DFT-PBEsol gives Ru₂ScRbO₆ (I4̄2m) a density of electronic states g(E) within roughly 0.2 eV on either side of the Fermi level of 0.593 states/eV per atom.

r²SCAN+rVV10 gives TiZrN₂ (P6̄m2) a density of electronic states g(E) within roughly 0.2 eV on either side of the Fermi level of 0.263 states/eV per atom.

SCAN predicts that WTa₂N₃ (P6̄) has a density of electronic states g(E) within roughly 0.2 eV on either side of the Fermi level of 0.339 states/eV per atom.

DFT-PBEsol predicts that AlInO₃ (Pm3̄m) has a density of electronic states g(E) within roughly 0.2 eV on either side of the Fermi level of 0.270 states/eV per atom.